First-principles data

monoclinic As2 Cs4 Cu1 Hg1 (C2/m, no. 12)
functional: r2SCAN
mean Hg-site bond distance (CN = 2): 2.596 angstrom